Computed values

scalar-relativistic r2SCAN predicts that the xenon–barium neutral-atom pair in isolation (lowest electronic state found, relative to the separated-atom limit) (remark: not checked against measurements) has an interatomic potential at 0.8 Å of 818.5 eV, an interatomic potential at 0.9 Å of 533.1 eV, an interatomic potential at 1 Å of 356.4 eV, an interatomic potential at 1.1 Å of 247.5 eV, an interatomic potential at 1.2 Å of 176.9 eV and an interatomic potential at 1.3 Å of 128.9 eV.
HSE06 on r2SCAN geometries predicts that a Zn atom (bonded to 5 O; 3.60 Å from the defect) at interstitial H (charge -1; as H on metal; nearest metals Zn at 1.8 Å, In at 2.0 Å, In at 2.4 Å, Ga at 2.7 Å and Ga at 2.7 Å) in a-InGaZnO4 (cooling rate 3 K/ps) (remark: such values missed their lab check; a learned potential made the glass; usually not the lowest form at this charge) has a ⁶⁷Zn NQCC (C_Q) of -17.5 MHz.
PBEsol ΔSCF on HSE06 geometries predicts that a Si atom (bonded to 1 H at 1.65 Å and 4 Si at 2.34 to 2.53 Å; bonded to the added H; 4.5 Å into the Si from the interface) at interstitial H (charge -1; 4.5 Å into the Si from the interface) in a stack of Si(110)–SiO2 interface (remark: atoms' shifts narrowly missed their lab check; one small model of the interface; the frozen core made Si's shifts 12% too large in test molecules) has a Si 2p core-level shift relative to the mean binding energy inside defect-free Si of -0.35 eV, a Si 2p initial-state shift with respect to the average binding energy in the interior of the silicon without the defect of -0.38 eV and a final-state component of the Si 2p CLS (vs. defect-free Si interior average) of 0.03 eV.
transition-state theory on r2SCAN+rVV10 predicts that the reaction O-H* + MoO2Cl2 → O-MoO2Cl* + HCl at a full inhibitor layer of (dimethylamino)trimethylsilane (bound by SiMe3(NMe2) + H* → SiC3H9* + C2H7N; 3.4 per nm²), less one molecule per cell, on amorphous TiO2 with 4.1×10¹⁴ OH/cm² (surface cell area 1.46 nm², p = 10 Pa) (remark: not checked against measurements; one patch of a glass that a learned potential made; with estimated vibrations) has an Arrhenius activation energy of the reaction from the adsorbed state at 400 °C of 0.54 eV, a log10(ν / s⁻¹) of the reaction out of the adsorbed state at 400 °C of 13.2, a common logarithm of the forward reaction rate coefficient (per second, from the adsorbed state) at 400 °C of 9.2, a log10(k_−1/s⁻¹) for the reverse step at 400 °C of 9.5 and a log10 of the reaction probability per surface collision at 400 °C of -3.2.
harmonic transition-state theory on rev-vdW-DF2 gives the reaction Ru(C6H6)(chd)* → Ru(C6H6)* + chd* on Ru(0001) precovered with 5.0 O per nm² (1.59 nm² cell, chd: 1,3-cyclohexadiene) (remark: this method missed its lab check on clean surfaces' barriers; the path may rise further; any barrier to entering the layer is left out; only an estimate, as no saddle converged; may be too fast, as any rise to the separated fragments isn't counted) a common logarithm of the reaction probability per surface collision from the gas phase at 300 °C, layer blocking not included of -1.0.
r2SCAN + spin-orbit coupling gives NiMoP (space group P-62m) (geometry optimized at the r²SCAN level) an average carrier speed at the Fermi level of 2.35 ×10⁵ m/s.
transition-state theory on HSE06-D3(BJ)//r2SCAN+rVV10 predicts that MoOCl4 adsorbed on a full inhibitor layer of (dimethylamino)trimethylsilane (bound by SiMe3(NMe2) + H* → SiC3H9* + C2H7N; 2.8 per nm²) on amorphous SiO2 with 4.1 OH per nm² (1.45 nm² cell) (remark: not checked against measurements; one patch of a glass that a learned potential made; the slab has a lower form; with estimated vibrations) has a log10(k_des/s⁻¹) for molecular desorption at 250 °C of 11.8 and a log10(k_des/s⁻¹) for molecular desorption at 400 °C of 12.9.
r2SCAN+rVV10 gives a surface Rh atom (bonded to 9 Rh, and to Al of the adsorbate; level with the adsorbate-free surface's top heavy atom; one of 2 alike) beside the adsorbed product of the step AlCl3 → AlCl2* + Cl* on bare Rh(111) (coverage 1.01 per nm²) (remark: the product may have lower forms) a shortest Rh-Rh bond distance of 2.62 Å, a maximum bond distance r_max(Rh–Rh) of 2.76 Å and a r(Rh_surf–Al_ads) of 2.44 Å.
r2SCAN+rVV10 gives the Y_Hf–V_O defect pair at a 90° head-to-tail domain wall on the (011) plane of ferroelectric HfO2 (Pca21) (a twin that exchanges b and c, by the operation (a,c,b), charge +1, defect at (0, 0, 0) and (0.25, -0.25, -0.25) of the non-polar parent's cell, 3-fold O site, one defect per 74 Å² of wall) a shortest yttrium bond at the most stable domain-wall position of 2.11 Å, a Bader charge of Y at its most stable site at the domain wall of 2.22 e, a shortest bond length of Y in the energetically favored domain of 2.12 Å and a Bader atomic charge of Y in the domain where it is most stable of 2.22 e.
r2SCAN-D4//ωB97X-D3(BJ) predicts that the reaction CrOBr(g) + e⁻ → CrBr⁻(g) + O(g) (remark: not checked against measurements; a ground state's spin is unsure) has an Eth (thermochemical, 0 K) of 3.89 eV.
optB88-vdW//rev-vdW-DF2 gives Al(iPr-amd)Cl2 adsorbed on Al/Co-terminated CoAl(110) (iPr-amd: N,N'-diisopropylacetamidinate) (remark: the same calculation in rev-vdW-DF2 missed its lab check on binding energies; the program warned about an electronic state) a ΔG of adsorption at 200 °C and a pressure of 10 Pa, harmonic adsorbate model of 0.00 eV, a ΔG of adsorption at 300 °C and a pressure of 10 Pa, harmonic adsorbate model of 0.34 eV and a ΔG of adsorption at 400 °C and a pressure of 10 Pa, harmonic adsorbate model of 0.67 eV.
ωB97M-V//ωB97X-D3(BJ) predicts that loss of neutral NH2 from gas-phase Ga(NH2)⁺ to give Ga⁺ (remark: not checked against measurements) has a dissociation energy at 0 K of 1.08 eV.